DFT results

Compound	Space group	Case	Theory	Remark	Energy of the lowest plasmon for the best-conducting or the mean polarisation [eV]
CaZnGa	Imm2	wavelength: 633, thickness: 10	PBEsol, for the best-conducting or the mean polarisation	-	12.44
RbIn4	I4/mmm	-	r²SCAN, for the best-conducting or the mean polarisation	above a zero of ε1 at 1.05 eV that is too damped to count	10.13
CaMg4Pd intermetallic	No. 51	-	r²SCAN, for the best-conducting or the mean polarisation	-	9.58
LiMg2In3 intermetallic	No. 51	-	r²SCAN, for the best-conducting or the mean polarisation	-	11.62